{"formula": "4H-SiC", "case": "Zn-for-Si substitution (Zn_Si), 4H polytype, hexagonal (h) Si site, neutral, 2 unpaired electrons", "xc": "DFT-PBEsol", "remark": "rough, as its electronic state depends on the k-points; sensitive to a small gap between the defect's levels", "on-site force constant of Zn (softest direction) [eV/Å²]": 9.5, "on-site force constant of Zn (intermediate direction) [eV/Å²]": 11.3, "on-site force constant of Zn (stiffest direction) [eV/Å²]": 12.4}